Simulation summary

* CuGaTeSe [Cc]: r2SCAN+rVV10 mean net atomic charge of Cu from Bader analysis 0.31 e, mean net atomic charge of Ga from Bader analysis 0.86 e, mean net atomic charge of Te from Bader analysis -0.44 e, mean net atomic charge of Se from Bader analysis -0.73 e
* C5H12F5N2P [Cc]: r2SCAN+rVV10 mean net atomic charge of C from Bader analysis 0.42 e, mean net atomic charge of H from Bader analysis 0.07 e, mean net atomic charge of P from Bader analysis 3.77 e, mean net atomic charge of N from Bader analysis -1.26 e, mean net atomic charge of F from Bader analysis -0.83 e
* La₂Mg₇ [R3̄m]: r2SCAN mean net atomic charge of La from Bader analysis 0.96 e, mean net atomic charge of Mg from Bader analysis -0.20 e
* TlGaOS [Pca2₁]: r2SCAN+rVV10 mean net atomic charge of Tl from Bader analysis 0.55 e, mean net atomic charge of Ga from Bader analysis 1.75 e, mean net atomic charge of O from Bader analysis -1.33 e, mean net atomic charge of S from Bader analysis -0.97 e
* Sc₂Pd₄Zn₃ [C2/m]: r2SCAN mean net atomic charge of Sc from Bader analysis 1.60 e, mean net atomic charge of Pd from Bader analysis -0.86 e, mean net atomic charge of Zn from Bader analysis 0.08 e
* Ba2(HF2)(PF6)F2 [P-1]: r2SCAN mean net atomic charge of Ba from Bader analysis 1.75 e, mean net atomic charge of P from Bader analysis 4.00 e, mean net atomic charge of H from Bader analysis 0.74 e, mean net atomic charge of F from Bader analysis -0.82 e
* V2O3F [C2]: r2SCAN+U mean net atomic charge of V from Bader analysis 2.12 e, mean net atomic charge of O from Bader analysis -1.16 e, mean net atomic charge of F from Bader analysis -0.77 e
* HfTiZn [P4/mmm]: r2SCAN mean net atomic charge of Hf from Bader analysis 0.24 e, mean net atomic charge of Ti from Bader analysis 0.89 e, mean net atomic charge of Zn from Bader analysis -1.14 e
* ZnInCrSe₄ [Imma]: r2SCAN mean net atomic charge of Zn from Bader analysis 0.86 e, mean net atomic charge of In from Bader analysis 1.27 e, mean net atomic charge of Cr from Bader analysis 1.30 e, mean net atomic charge of Se from Bader analysis -0.86 e
* Ti₄Cr₂Ge₃C₃ [C2/c]: r2SCAN mean net atomic charge of Ti from Bader analysis 1.54 e, mean net atomic charge of Cr from Bader analysis 1.03 e, mean net atomic charge of Ge from Bader analysis -0.89 e, mean net atomic charge of C from Bader analysis -1.86 e
* Mg₂Pd₂Pt₃ [C2/m]: r2SCAN mean net atomic charge of Mg from Bader analysis 1.62 e, mean net atomic charge of Pd from Bader analysis -0.46 e, mean net atomic charge of Pt from Bader analysis -0.78 e
* Co4IrS8 [C2/m]: r2SCAN mean net atomic charge of Co from Bader analysis 0.79 e, mean net atomic charge of Ir from Bader analysis 0.64 e, mean net atomic charge of S from Bader analysis -0.47 e
* Ti4CoIr3 [I4/mmm]: r2SCAN mean net atomic charge of Ti from Bader analysis 1.51 e, mean net atomic charge of Co from Bader analysis -0.46 e, mean net atomic charge of Ir from Bader analysis -1.86 e
* Sc₆NiSb₂ [P6̄2m]: r2SCAN mean net atomic charge of Sc from Bader analysis 1.28 e, mean net atomic charge of Ni from Bader analysis -3.20 e, mean net atomic charge of Sb from Bader analysis -2.24 e
* Sr₂MgUS₅ [Cmc2₁]: r2SCAN mean net atomic charge of Sr from Bader analysis 1.56 e, mean net atomic charge of Mg from Bader analysis 1.68 e, mean net atomic charge of U from Bader analysis 2.10 e, mean net atomic charge of S from Bader analysis -1.38 e
* CoNi₂IrAl₄ [R3̄m]: r2SCAN mean net atomic charge of Co from Bader analysis -1.95 e, mean net atomic charge of Ni from Bader analysis -1.34 e, mean net atomic charge of Ir from Bader analysis -3.44 e, mean net atomic charge of Al from Bader analysis 2.02 e
* Pd₈PtCu₂ [C2/m]: r2SCAN mean net atomic charge of Pd from Bader analysis -0.05 e, mean net atomic charge of Pt from Bader analysis -0.29 e, mean net atomic charge of Cu from Bader analysis 0.34 e
* Ca₂La₄Ti₅O₁₈ [R3̄m]: r2SCAN mean net atomic charge of Ca from Bader analysis 1.65 e, mean net atomic charge of La from Bader analysis 2.17 e, mean net atomic charge of Ti from Bader analysis 2.33 e, mean net atomic charge of O from Bader analysis -1.31 e
* MgInSn₄ [C2/m]: r2SCAN mean net atomic charge of Mg from Bader analysis 1.46 e, mean net atomic charge of In from Bader analysis -0.14 e, mean net atomic charge of Sn from Bader analysis -0.33 e
* NiTi₄S₈ [C2/m]: r2SCAN mean net atomic charge of Ni from Bader analysis 0.74 e, mean net atomic charge of Ti from Bader analysis 1.79 e, mean net atomic charge of S from Bader analysis -0.99 e
* Mg₄Ag₁₅Al [P4/mmm]: r2SCAN mean net atomic charge of Mg from Bader analysis 1.57 e, mean net atomic charge of Ag from Bader analysis -0.48 e, mean net atomic charge of Al from Bader analysis 0.98 e
* CsSrVO4 [P21/m]: r2SCAN mean net atomic charge of Cs from Bader analysis 0.88 e, mean net atomic charge of Sr from Bader analysis 1.64 e, mean net atomic charge of V from Bader analysis 2.19 e, mean net atomic charge of O from Bader analysis -1.18 e
* CaLaAg₄Si₄ [P4/mmm]: r2SCAN mean net atomic charge of Ca from Bader analysis 1.43 e, mean net atomic charge of La from Bader analysis 1.53 e, mean net atomic charge of Ag from Bader analysis -0.35 e, mean net atomic charge of Si from Bader analysis -0.39 e
* PdAuZnGa [F-43m]: r2SCAN mean net atomic charge of Pd from Bader analysis -0.47 e, mean net atomic charge of Au from Bader analysis -0.75 e, mean net atomic charge of Zn from Bader analysis 0.59 e, mean net atomic charge of Ga from Bader analysis 0.63 e
* Ba₂Ag₅In₅ [Amm2]: r2SCAN mean net atomic charge of Ba from Bader analysis 1.29 e, mean net atomic charge of Ag from Bader analysis -0.50 e, mean net atomic charge of In from Bader analysis -0.01 e
* Ca(SH)I [P6₃mc]: r2SCAN+rVV10 mean net atomic charge of Ca from Bader analysis 1.55 e, mean net atomic charge of H from Bader analysis 0.02 e, mean net atomic charge of S from Bader analysis -0.81 e, mean net atomic charge of I from Bader analysis -0.76 e
* FeSn3 [I41/acd]: r2SCAN mean net atomic charge of Fe from Bader analysis -0.04 e, mean net atomic charge of Sn from Bader analysis 0.01 e
* (NH₄)₂Zn₅(HPO₃)₆·4H₂O [P1̄]: r2SCAN+rVV10 mean net atomic charge of N from Bader analysis -1.19 e, mean net atomic charge of H from Bader analysis 0.26 e, mean net atomic charge of Zn from Bader analysis 1.41 e, mean net atomic charge of P from Bader analysis 3.66 e, mean net atomic charge of O from Bader analysis -1.46 e
* Zr₃Fe₄As₄ [Pm]: r2SCAN mean net atomic charge of Zr from Bader analysis 1.50 e, mean net atomic charge of Fe from Bader analysis 0.15 e, mean net atomic charge of As from Bader analysis -1.27 e
* Ag₂HgSn₂Br₆ [P1̄]: r2SCAN+rVV10 mean net atomic charge of Ag from Bader analysis 0.49 e, mean net atomic charge of Hg from Bader analysis 0.02 e, mean net atomic charge of Sn from Bader analysis 1.16 e, mean net atomic charge of Br from Bader analysis -0.55 e
* AgBiCuF₆ [C2/c]: r2SCAN+U mean net atomic charge of Ag from Bader analysis 0.82 e, mean net atomic charge of Bi from Bader analysis 2.24 e, mean net atomic charge of Cu from Bader analysis 1.42 e, mean net atomic charge of F from Bader analysis -0.75 e
* Ag₂PbBiF₈ [P1̄]: r2SCAN mean net atomic charge of Ag from Bader analysis 1.06 e, mean net atomic charge of Pb from Bader analysis 1.64 e, mean net atomic charge of Bi from Bader analysis 2.27 e, mean net atomic charge of F from Bader analysis -0.75 e